(101)-oriented AuRh₄Mg₅ surface (P4/mmm), MgRh-terminated, with MgRh and MgAu beneath; r²SCAN; isotropic surface stress f (tensile positive): 1.2 N/m
(110)-oriented rock-salt GdTe surface, GdTe-terminated, with GdTe beneath; r2SCAN+rVV10; Gd magnetic moment (topmost sites, within atomic spheres): 7.17 μ_B
(001)-oriented AlNi₉B₈ surface (Cmcm), Ni₂AlB₂-terminated, with Ni₂B beneath; r²SCAN; electron work function: 4.98 eV
SiO₂, N–vacancy pair moving on the O sublattice, α-quartz, -1 charge state; RPA+ on r2SCAN's orbitals (remark: At the highest saddle the closed shell isn't the lowest electronic state; this method missed its lab check); E_mig for diffusion along [0 0 1]: 4.84 eV
(111̄)-oriented Al₂Cu₂TeS₃ surface (C2), Cu-terminated, with 2 S beneath, from the bulk band edges; HSE06; electron affinity: 3.89 eV
alpha-quartz GeO₂ (P3₁21), Al_Ge–Al_Ge pair; PBE0 (remark: the host may rearrange around Al_Ge–Al_Ge(0)); metastable transition level ε(0/1−) measured from the VBM: 1.86 eV
VSb₂O₅ (Pnma), v_O×, Wyckoff position 4c at (0.16, 0.25, 0.79), O-rich limit; r2SCAN+U; formation energy: 3.88 eV
α-Al2O3 (R-3c), F on O's site next to N on O's site; HSE06; metastable transition level ε(1−/2−) measured from the VBM: 7.24 eV; metastable transition level ε(1−/2−) measured down from the CBM: 0.87 eV
Ca₃Ge₂As₄ (P2₁/c), Te_As, crystallographic site 4e at (0.0, 0.56, 0.75), synthesis conditions most favoring the defect; r2SCAN with HSE06 band edges; formation energy E_f of the defect with charge +1 for a Fermi level at the top of the valence band: 0.31 eV
KBi2CuS4 (Cmc21), Ba on K's site; HSE06; transition level ε(1+/0) measured from the VBM: 1.50 eV; transition level ε(1+/0) measured down from the CBM: 0.00 eV
(112̄0)-oriented 21R-SiC surface (R3m), SiC-terminated, with SiC beneath, from the bulk band edges; HSE06; ionization energy: 6.50 eV; vs observed: SiC (phase not stated): ionisation energy = 6.46 eV (p-type; sum of electron affinity and band gap)
m-HfO₂, C_O–W_Hf pair; r²SCAN (remark: C_O–W_Hf(+5) has rearranged away from the named sites; C_O–W_Hf can rearrange into a lower defect); metastable transition level ε(6+/5+) measured from the VBM: 0.74 eV
KNaNdTaO5 (P4/nmm), Zr on Nd's site; r2SCAN with HSE06 band edges (remark: further charges may be stable; 4f levels left out); transition level ε(1+/0) measured from the VBM: 4.03 eV; transition level ε(1+/0) measured down from the CBM: 0.94 eV
CaHfS3 (Pnma), Hf vacancy; r2SCAN with HSE06 band edges (remark: further charges may be stable); transition level ε(4+/2+) measured from the VBM: 0.21 eV; transition level ε(4+/2+) measured down from the CBM: 2.13 eV; transition level ε(2+/0) measured from the VBM: 0.52 eV; transition level ε(2+/0) measured down from the CBM: 1.82 eV; transition level ε(0/4−) measured from the VBM: 1.13 eV; transition level ε(0/4−) measured down from the CBM: 1.21 eV
CaLa2Se4 (I-42d), (001) surface, ending in half a plane of La over 2 Se, from the bulk band edges; HSE06; ionization energy: 5.02 eV
K₈At₅Br₃ (R3̄m), V_Br; r2SCAN+rVV10 with HSE06 band edges (remark: further charges may be stable); emission FWHM at 300 K for hole capture in charge state 0: 0.35 eV